First-principles data

* Sn4GaMg3 (space group #47): GGA-PBEsol volume 22.9 Å³/atom